First-principles data

At the DFT-r2SCAN level, VW3O8 (space group Pmmm, #47) shows a mass per unit volume of 9.314 g/cm3, a mean NN distance of 1.958 Å, a unit cell dimension a of 5.495 Å, a b of 6.856 Å and a lattice parameter c of 6.914 Å.
At the PBEsol+SOC level, Ti4N3 (space group I4/mmm, #139) shows a calculated E_gap of 0.00 eV.
According to DFT-PBEsol, FeMn4Ni4 (space group I4/mmm, #139) (remark: not the ground state; doubtful) has a cell volume per atom of 10.2 A^3/atom.
According to DFT-HSE06, Cu3Au-type PtCu3 has a density of states within about 0.2 eV of the Fermi energy of 0.257 states/eV per atom.
At the DFT-r2SCAN level, Fe2RhMn3Ni2 (space group R3m, #160) shows a calculated E_gap of 0.00 eV.
At the DSH level, ZnAl4Sb4S (space group R3m, #160) shows a calculated minimum direct band gap of 1.220 eV.
According to DFT-r2SCAN, Nb2HfO6 (space group C2/c, #15) has a density of states within about 0.4 eV of the Fermi energy of 0.155 states/eV per atom.
According to r2SCAN+D3(BJ), PCl5 (space group P4/nmm, #129) has an electron effective mass of 0.58 m₀.
According to PET-MAD-S 1.6 (machine-learned potential), TaSi4C5 (space group P3m1) (remark: doubtful: the cell is unstable against strain in DFT) has a bulk elastic modulus of 207 GPa.
According to DFT-HSE06, ordered Pb2CdO2Br0.5Cl1.5 (space group P1, #1) (+0.75% (010) biaxial strain) has an electron effective mass of 0.46 m₀.
At the WC level, Ti6NbAl5 (space group P2/m) shows a calculated E_gap of 0.00 eV.
According to DFT-HSE06, Cu2SnAs2 (space group I-42d) (remark: doubtful: it includes the strain energy of another functional's geometry) has a formation energy per atom of 0.02 eV per atom.
At the DFT (LDA) level, Hf4Ru3Zn (space group P4/mmm, #123) shows a density of states within about 0.2 eV of the Fermi energy of 0.294 states/eV per atom.
At the DFT-r2SCAN level, Sc3IrZn2 (space group P4/mmm, #123) shows a density of states within about 0.4 eV of the Fermi energy of 0.583 states/eV per atom.
At the DFT-PBEsol level, YC (space group F-43m) shows a formation energy per atom of 0.49 eV per atom.
According to DFT-r2SCAN, Pb2ZrO2Se2 (space group I4/mmm, #139) (+1% uniaxial strain parallel to [110]) has a cell volume per atom of 20.6 A^3/atom.
According to MACE-MPA-0 (machine-learned potential), Sc2Ti3N4 (space group P-3m1) has a cell volume per atom of 11.4 A^3/atom.
At the HSEsol level, D019 WCo3 (space group P63/mmc, #194) (+2.4% (0001) biaxial strain) shows a density of states within about 0.2 eV of the Fermi energy of 0.297 states/eV per atom, a spin polarization ratio near the Fermi energy of -5.40 % and a highest spin moment of any atom of 1.142 μ_B.
According to MACE-MPA-0 (machine-learned potential), CeNiSi (space group I41md, #109) has a cell volume per atom of 19.0 A^3/atom.
According to rev-vdW-DF2, CS2 (space group P-3m1, #164) has a cell volume per atom of 14.1 A^3/atom.
At the rev-vdW-DF2 level, IBr3 (space group P-1, #2) (at a pressure of 3 GPa) shows a cell volume per atom of 29.4 A^3/atom.
According to SCAN+rVV10, Pt2Si (space group I4/mmm) (+1.2% biaxial strain in the (100) plane) has a density of states within about 0.2 eV of the Fermi energy of 0.236 states/eV per atom, a mean Fermi velocity ⟨vF⟩ of 10.93 10⁵ m/s, a ΔE vs. the undeformed cell of 3.656 meV atom⁻¹ and an average in-plane normal stress (+ tensile, − compressive) of 3.198 GPa.
At the DFT (LDA) level, C14 Laves phase TiCr2 (at a pressure of 9 GPa) shows a density of states within about 0.4 eV of the Fermi energy of 0.773 states/eV per atom.
According to r2SCAN+rVV10, C10H14O4Pt (space group P-1) (+0.5% biaxial strain in the (001) plane) (remark: doubtful) has an electron effective mass of 2.61 m₀.
At the r2SCAN+rVV10 level, calcite-type FeBO3 (uniaxial strain ∥ [0001]: +2%, transverse dimensions constant) shows a magnetic moment per atom of 0.00 Bohr magnetons per atom.
According to DFT-PBEsol, Sr2NiO3F (space group P4/nmm) has a bulk elastic modulus of 114 GPa.
According to PBEsol+DMFT, LaRuGe2 (space group P21/m, #11) has a maximum PM-phase persistent d-shell moment of 0.063 μ_B, a largest equal-time local magnetic moment of any d shell of 1.459 μ_B and a mass enhancement factor of 1.051.
At the DFT-PBEsol level, ErAgTe2 (space group P-421m, #113) (at a pressure of 4 GPa) (remark: doubtful) shows a lattice parameter c of 4.563 Å.
According to DFT-PBEsol, matlockite-type BaFCl (space group P4/nmm, #129) has a lowest zone-center optical phonon frequency (negative if imaginary) of 80.22 cm^-1, a one-third of the trace of the high-frequency dielectric tensor of 3.055, a long-wavelength refractive index n∞ averaged over polarisation directions of 1.748 and a birefringence (ne − no) of -0.013. In the lab, BaFCl (P4/nmm) shows a refractive index of 1.64 (tetragonal, at 589 nm, single index listed).
At the DFT-HSE06 level, Ca2LaGaCu2Se6 (space group Pm, #6) shows a calculated E_gap of 0.80 eV.
According to TASK, ordered Sb2S0.5Se1.5Te (space group R3m, #160) (-1% (0001) biaxial strain) has an electron effective mass of 0.22 m₀.
According to DFT-r2SCAN, KAlS2 (space group C2) has a cell volume per atom of 30.2 A^3/atom.